Computed values

Formula & Space group & System & Functional & Remark & Result \\
\hline
Si$_{2}$N$_{2}$O & Cmc2$_{1}$ & copper incorporated on the silicon sublattice, spin-polarized, total moment 3 μB at charge state 0 and 2 μB at charge state -1 & r2SCAN meta-GGA & this method missed its lab check & (1-/0) CTL above the VBM 0.95 eV; (1-/0) CTL below the CBM 4.68 eV \\
hydroxylated anatase TiO$_{2}$(001) surface (4.7 terminal OH/nm²) & - & C atom (bonded to 2 H and 2 C; one of 2 alike) of intact adsorbed butanal, surface concentration Γ = 0.78 nm⁻² & r²SCAN on r²SCAN+rVV10 geometries & the real surface's full reconstruction is left out; at best metastable, as a reacted form is lower; a bond of the surface opens & C Bader charge (ground state) 0.02 e; Bader charge of C with the core hole (hole charge included) -1.07 e; ΔN$_{Bader}$ of the adsorbate (core-hole state minus ground state, overestimates charge transfer) 0.15 \\
gaseous V(OH)2 & - & name: dihydroxovanadium & binary-encounter-Bethe (BEB) theory on G0W0 levels//ωB97X-D3(BJ) & not checked against measurements & total EI cross section (8 eV) 0.0161 Å²; total EI cross section (10 eV) 0.258 Å²; total EI cross section (12 eV) 0.596 Å²; total EI cross section (15 eV) 1.69 Å²; total EI cross section (20 eV) 3.39 Å²; total EI cross section (30 eV) 5.70 Å² \\
the reaction CH2C(CH)CH2* → CH2CCH* + CH2* on Al-terminated Ni2Al3(10-11) & - & - & optB88-vdW//rev-vdW-DF2 & not checked against measurements & energy change of the surface reaction, each species adsorbed on its own -0.10 eV \\
gas-phase protolysis MoH2Cp2 + CH3CH(CH3)OH → MoH(CH3CH(CH3)O)Cp2 + H2 & - & - & transition-state theory with Eckart tunneling on ωB97M-V//ωB97X-D3(BJ) & this method missed its lab check on rates & log10 of the reaction efficiency k/k$_{coll}$ at 100 °C in the high-pressure limit -37.5; log10 of the reaction efficiency k/k$_{coll}$ at 200 °C in the high-pressure limit -30.9; log10 of the reaction efficiency k/k$_{coll}$ at 300 °C in the high-pressure limit -26.5; log10 of the reaction efficiency k/k$_{coll}$ at 400 °C in the high-pressure limit -23.4 \\
cubic diamond (C) & - & complex of a substitutional aluminum dopant and a substitutional nitrogen dopant, charge +1, spin 1/2, about Cs symmetry, nucleus: N with 3 C at 1.50 to 1.51 Å and 1 Al at 1.76 Å, part of the defect, 2.9 Å from the atom with the most spin & r²SCAN on HSE06 geometries & probably depends on the cell's size & C$_{Q}$(¹⁴N) -5.49 MHz; integrated spin magnetization in the atom's Voronoi volume 0.003 electrons \\
Ga-doped Σ9 (221)[1$\bar{1}$0] symmetric tilt grain boundary of fcc Cu & - & 1 solute atom per 0.77 nm² & DFT (PBEsol) & only its sign in r2SCAN was checked against measurements & Rice-Wang strengthening energy per solute atom (positive = strengthening, negative = embrittling), solute in its most stable site on either fracture surface -0.36 eV \\
vacancy-compensated La-doped Pca2₁ HfO$_{2}$, La on 6.25% of cation sites and vacancies on 1.56% of O sites & - & ε = +1% (biaxial), (001) film, Hf$_{30}$La$_{2}$O$_{63}$ SQS supercell, uniform P reversal, oxygen moving across the cation planes via a Pbcm structure & DFT (PBEsol) & the same calculation in r2SCAN+rVV10 missed its lab check; real films switch at far lower fields & intrinsic coercive field from max. dE/dP along the path, forward switching 17.5 MV/cm; intrinsic coercive field from the maximum slope of the switching path, backward 17.5 MV/cm \\
anatase-structured TiO$_{2}$–ZrO$_{2}$ ordered as a (001) superlattice & - & m = 5, n = 1 alternating cation planes, relaxed to zero stress, C2, ideal anatase axes, a ≤ b & DFT (PBEsol) & the same calculation in PBEsol on the r2SCAN+rVV10 structure missed its lab check & high-frequency dielectric constant along a 6.42; ε$_{∞}$ (E ∥ b) 6.42; ε^∞_cc 5.80 \\
AlF$_{3}$ in the amorphous phase & - & ligand transfer F* + B(CH3)3 → CH3* + BF(CH3)2, which hands CH3 to a top Al atom (originally bonded to 5 F), surface unit cell of 1.39 nm² & transition-state theory on rev-vdW-DF2//r²SCAN+rVV10 & r2SCAN+rVV10 missed its lab check on barriers; a higher saddle may lie on the way; one site of one small amorphous model & log10 of the rate per empty site in s⁻¹ for gas-phase reactant at 1 Torr crossing the barrier at 150 °C -6.4; log10 of the rate per empty site in s⁻¹ for gas-phase reactant at 1 Torr crossing the barrier at 250 °C -5.2; log10 of the rate per empty site in s⁻¹ for gas-phase reactant at 1 Torr crossing the barrier at 350 °C -4.3; log10 of the surface reaction rate constant in s⁻¹ at 150 °C, from the adsorbed state 0.8; log10 of the surface reaction rate constant in s⁻¹ at 250 °C, from the adsorbed state 2.9; log10 of the surface reaction rate constant in s⁻¹ at 350 °C, from the adsorbed state 4.4 \\
ordered In$_{0.75}$Al$_{0.25}$As & P$\bar{4}$3m & platinum incorporated on the aluminum sublattice, chemically ordered alloy & r²SCAN+rVV10 with HSE06 band edges & a charge may not be stable & highest stable defect charge state 2 e \\
glassy AlN & - & reaction Al-N + CH3OH → Al-OCH3 + H-N of one molecule with one Al-N bond, single typical site: bond length 1.87 Å, Al under attack with 4 N neighbors, departing N with 3 Al neighbors and angles to the bond of 110° and 114° & PBE0-D3(BJ) on r²SCAN+rVV10 geometries & the same calculation in r2SCAN+rVV10 missed its lab check on reaction energies; a learned potential made the glass; other bonds change too; the search is unsure in glasses with a metal; the molecule splits at another bond first; the attacked bond doesn't fully break & energy of reaction from the separated gas molecule and glass, negative when energetically favored 3.64 eV \\
monoclinic ZrO$_{2}$ & - & complex of silicon incorporated on the zirconium sublattice and strontium incorporated on the zirconium sublattice, charge -1, spin 1/2, about C1 symmetry, nucleus: O with 3 Zr at 2.03 to 2.14 Å, 2.68 Å from the atom with the most spin & HSE06 hybrid DFT & this charge is never the stable one & isotropic hyperfine parameter a for ¹⁷O -7.01 MHz; A$_{dip}$(¹⁷O) (A∥ = A$_{iso}$ + 2A_dip) -5.24 MHz; C$_{Q}$(¹⁷O) -0.55 MHz; EFG asymmetry parameter η 0.38; integrated spin magnetization in the atom's Voronoi volume 0.029 electrons; l = 0 projected spin population in the atom's PAW sphere 0.001 electrons \\
amorphous Ga-Zn-O with Ga:Zn = 1:5 & - & Zn atom (bonded to 5 O; to 4 O without the defect; 2.49 Å from the defect) at interstitial H (charge +1; as a hydroxyl; nearest metals Zn at 2.5 Å, Zn at 2.5 Å, Ga at 2.7 Å, Zn at 2.9 Å and Zn at 3.3 Å) & r2SCAN meta-GGA & such values missed their lab check; a learned potential made the glass & ⁶⁷Zn quadrupole coupling C_Q (eQV_zz/h) -17.7 MHz; EFG asymmetry parameter η 0.81 \\
bare Ru(0001) & - & band of the bend of CH bonded to two C and two Ru (mixed with the bend of CH bonded to two C and Ru; C-C stretch of CH bonded to two C and Ru; the 2nd highest in wavenumber of 3 such; one mode per cell) at the reacting site after the step RuCp2 → C10H9Ru* + H* (RuCp2 dissociates at a C-H bond of a ring), 1.0 nm² cell & rev-vdW-DF2 & not checked against measurements; the product may have lower forms & IR band intensity per simulation cell (electric field along the surface normal) 0.0 km/mol \\
hydroxylated α-Al2O3(1-102), with 4.1 terminal OH and 4.1 bridging OH per nm² & - & surface Al atom (bonded to 6 O; 1.6 Å below the adsorbate-free surface's top heavy atom) beside reacted H2S (split into SH (on Al) and H (on O)), coverage 0.82 per nm² & PBEsol ΔSCF on r²SCAN+rVV10 geometries & its lab check passed, but had no case like this; its calibration, in a metal, may not carry over; other products may be lower & binding energy E$_{b}$ of the aluminum 2p3/2 level with respect to the vacuum level of the surface without adsorbates (calibrated to one measured line) 78.93 eV \\
Co(CH3CH(CH3)NCHCNCH(CH3)CH3)(iPr-dad) adsorbed on Co/Si-terminated CoSi2(110) & - & iPr-dad: 1,4-diisopropyl-1,4-diazabutadiene & rev-vdW-DF2 & this method missed its lab check & reaction energy to form it from solid cobalt and gaseous CH$_{4}$, NH$_{3}$ and H$_{2}$ 12.61 eV \\
gas-phase reaction Ru(C2H5)Cp(CO)2 + cyclo[OSiH2OSiH2OSiH2OSiH2] → Ru(OSiH2OSiH2OSiH2OSiH2CH2CH3)Cp(CO)2 & - & second reactant: a molecular model of a siloxane ring of four Si; surface modeled: silica & ωB97X-D3(BJ) & - & zero-point energy of the singlet transition state relative to the separated reactants -1.0 kJ/mol \\
SiH$_{3}$(NiPr$_{2}$) on the fully Si–H terminated Si(110) surface & - & coverage 0.80 × 10¹⁴ cm⁻², molecular state & rev-vdW-DF2//r²SCAN+rVV10 & not checked against measurements & ΔE$_{ads}$ (negative means binding) -0.43 eV \\
In-Ga-Zn oxide (amorphous, 2:3:1 metal atomic ratio) & - & O atom (neighbours Ga at 1.87 Å (which has 4 O), In at 2.09 Å (4 O), In at 2.14 Å (5 O); 2.57 Å from the defect) at an O vacancy with one H 3.3 Å away (charge 0; as H on metal; the missing O was bonded to 2 In, 1 Ga and 1 Zn; the metals nearest to the vacant site are In at 1.9 Å, In at 2.0 Å, In at 2.6 Å, In at 2.8 Å and Ga at 3.4 Å) & r2SCAN meta-GGA & a learned potential made the glass; this form is never the stable one in HSE06 & site-projected s spin magnetisation (PAW sphere) 0.007 electrons; atomic p spin population (PAW sphere) 0.072 electrons \\
NbP & I41md & free-standing 0.67 nm thick (100) film, 4 atomic layers, with 2.6 Cl atoms/nm² adsorbed in an ordered layer on the top face, 300 K, current along [010] & PBEsol + non-self-consistent spin-orbit coupling on rescaled r²SCAN geometries & not checked against measurements & ballistic electrical conductance per unit width with a rigid -0.2 eV shift of the Fermi level 3.72 G₀/nm; ballistic electrical conductance per unit width with a rigid -0.1 eV shift of the Fermi level 3.40 G₀/nm; ballistic electrical conductance per unit width with a rigid +0.1 eV shift of the Fermi level 3.71 G₀/nm; ballistic electrical conductance per unit width with a rigid +0.2 eV shift of the Fermi level 2.75 G₀/nm \\
AbC AcB-stacked antiparallel bilayer ZnBr$_{2}$ of CdI$_{2}$ type & - & anion positions in capital letters, lowest atomic plane first & optB86b-vdW & not checked against measurements & electrostatic potential jump from the vacuum below to the vacuum above 5.9 mV; ω$_{shear}$ (rigid layers) 13.7 1/cm; rigid-layer compressional mode frequency 28.7 1/cm; interlayer electrostatic potential difference (top minus bottom, averaged over each layer's atoms) 6.2 mV \\
TiN(001)/m-HfO$_{2}$(010)/TiN(001) (+3.7 O/nm²) & - & O atom (bonded to 3 Hf at 2.01 to 2.15 Å; 2.7 Å from the defect's centre; 4.3 Å into the monoclinic HfO2(010) from the electrode's outer plane) at N on O's site (2.1 Å into the monoclinic HfO2(010) from the electrode's outer plane) in a stack & LAK ΔSCF on r²SCAN geometries & atoms' shifts narrowly missed their lab check; one small model of the interface; the oxide's binding energies are probably too high & O 1s XPS peak position in binding energy (E$_{F}$ = 0, calibrated to one measured peak) 530.45 eV \\
one Ca atom on free-standing monolayer 1H-WSe2 with two neighbouring empty Se columns & - & - & HSE06+rVV10 on r²SCAN+rVV10 geometries & not checked against measurements; an electronic state is unsure; the highest hop lies on one face, not in the crossing; assumes that the spin changes freely; leaving the opening costs more & barrier to cross the sheet from its landing position 1.87 eV \\
polar orthorhombic (Pca21) HfO$_{2}$ with Sr on 3.12% of the cation sites and Ta on 6.25% of the cation sites & - & fully relaxed, one Hf$_{29}$Ta$_{2}$SrO$_{64}$ SQS, uniform switching through the tetragonal P4_2/nmc structure & r²SCAN+rVV10 & not checked against measurements & energy barrier to polarisation reversal, ΔE$_{b}$ 71.3 meV per formula unit; reaction energy of polarization switching, E$_{final}$ − E$_{initial}$, without dopant rearrangement -5.9 meV per formula unit; P$_{s}$ along c (ΔP/2) 53.9 μC/cm² \\
pristine GaN(10$\bar{1}$0) & - & surface Ga atom (bonded to 3 N, and to P of the adsorbate; 0.1 Å below the adsorbate-free surface's top heavy atom) beside intact adsorbed PH3, surface concentration Γ = 1.01 nm⁻² & r²SCAN ΔSCF on r²SCAN+rVV10 geometries & its lab check passed, but had no case like this & XPS chemical shift of Ga 2p3/2 from the substrate component 0.39 eV; Ga 2p3/2 core-level shift excluding final-state screening, relative to the same line of the substrate 0.38 eV; final-state relaxation term in BE(Ga 2p3/2) − BE(substrate Ga 2p3/2) 0.01 eV \\
single V adatom on 4H-SiC(0001), with one H on each top Si atom & - & - & rev-vdW-DF2 & the same calculation in r2SCAN+rVV10 missed its lab check on barriers & lowest-barrier direction's hop activation energy 0.198 eV \\
monoclinic HfO2 & P21/c & Y on Hf's site next to a vacancy of O, on the O site with 3 Hf neighbours at a mean 2.08 Å, net spin 0 μB at charge -1 and 1 μB at charge -2 & HSE06 hybrid DFT & the pair isn't bound at some charges; such barriers missed their lab check, and real ones can be far lower & classical electron trapping barrier from configuration-coordinate potential energy curves, defect charge -1 before capture 0.13 eV \\
polar Pca2_1 ZrO$_{2}$(001) slab between the N faces of two WN(0001) electrodes shorted together & - & MFM stack with abrupt interfaces, single-domain FE of 8 cation layers, NiAs-type WN strained to the FE lattice, P counted from nonpolar cubic fluorite & HSE06 band edges on the r²SCAN+rVV10 line-up & this method missed its lab check; the electrode is strained by up to 6.8%; an electrode reconstructed & electron Schottky barrier height with polarization pointing away from the interface 1.58 eV; φ$_{Bp}$ at the interface where P points from the film into the electrode 1.91 eV \\
polar orthorhombic (Pca21) HfO$_{2}$ with Ba on 3.12% of the cation sites and Nb on 6.25% of the cation sites & - & σ = 0, Hf$_{29}$Nb$_{2}$BaO$_{64}$ SQS (one configuration), lowest path found for P reversal of 32 f.u., no constraint on the path & DFT-LDA & not checked against measurements; the saddle is unconfirmed & energy barrier to polarisation reversal, ΔE$_{b}$ 56.5 meV per formula unit \\
CdSe & P63mc & wurtzite structure, in tension along [10-10], other stresses relaxed & RPBE & the same calculation in r2SCAN missed its lab check & ideal tensile strength σ$_{ideal}$ at the first Cauchy stress maximum 4.78 GPa \\
Cd at the (11-21)[1-100] symmetric tilt grain boundary in hcp Ti & - & substituting for Ti 2.4 Å from the boundary plane, one solute atom per 0.74 nm² & r2SCAN meta-GGA & this method missed its lab check & energy of the segregated solute minus that of the solute on a substitutional site in bulk Ti 0.00 eV \\